First-principles data

1. the aqueous cleavage of the Si-N bond of Si(NH2)3-N(SiH3)2 (a cluster model of silicon nitride) by water (helped by NH4⁺), 3 further explicit waters, etchant at 1 mol/L, associative path: LC-ωPBE-D3(BJ)/SMD//B3LYP-D4 (remark: this method missed its lab check) ΔG of the reactant complex vs. separated reactants (25 °C) 16.1 kJ mol⁻¹, ΔG‡(TS1) vs. separated reactants (Si–O formation + H transfer, 25 °C) 41.8 kJ mol⁻¹, G_rel of the 1st intermediate (adduct, T = 25 °C, referenced to separated reactants) -7.3 kJ mol⁻¹, TS2 free energy referenced to the free reactants (H-transfer step, T = 25 °C) -0.9 kJ mol⁻¹, Gibbs free energy change from the separated reactants to the second intermediate, an adduct, at 25 °C -34.2 kJ mol⁻¹, ΔG(isolated reactants → TS3) at 25 °C with the Si-O bond forming in TS3 15.8 kJ mol⁻¹
2. aqueous cleavage of the Si-O bond of Si(CH3)(OCH3)(CH2OC(O)(C(CH3)(=CH2)))-OCH3 by OH⁻, associative pathway, 3 additional explicit waters, etchant concentration 1 mol/L: PBE0-D3(BJ)/SMD//B3LYP-D4 (remark: this method missed its lab check) ΔG of the reactant complex vs. separated reactants (25 °C) 31.8 kJ mol⁻¹, Gibbs energy of activation Δ‡G for TS1 measured from the isolated reactants (formation of the Si-O bond, 25 °C) 62.4 kJ mol⁻¹, Gibbs free energy change for forming the intermediate adduct from the separated reactants at 25 °C 32.3 kJ mol⁻¹, free energy of the second transition state (Si–O bond breaking) relative to the isolated reactants at 25 °C 49.1 kJ mol⁻¹, product-complex free energy at 25 °C, referenced to the free reactants -13.5 kJ mol⁻¹